Simulation summary

VRuPtAu in Pmmm, -3% biaxial strain in the (100) plane; r²SCAN+D3(BJ)-ATM (remark: doubtful); net magnetic moment μ: 0.09 Bohr magnetons per atom
MgCrTeO6 in P312; HSEsol; net magnetic moment μ: 0.22 Bohr magnetons per atom
ordered VGe0.25Sn0.75 in P-43m; HSE (remark: not the ground state); net magnetic moment μ: 1.60 Bohr magnetons per atom
Ti2CuIn in P4/mmm; r²SCAN; net magnetic moment μ: 0.57 Bohr magnetons per atom
MoMn2Pt in P4/mmm; WC; net magnetic moment μ: 0.46 Bohr magnetons per atom
ScIrCoO6 in P312, same cell size and shape as LaIrCoO6; HSE; net magnetic moment μ: 0.33 Bohr magnetons per atom
MoRuIrO6 in P3m1, ε_biax = +0.5% in the (0001) plane; mBEEF; net magnetic moment μ: 0.22 Bohr magnetons per atom
ScFeAu4 in P4/mmm; GGA-PBEsol; net magnetic moment μ: 0.51 Bohr magnetons per atom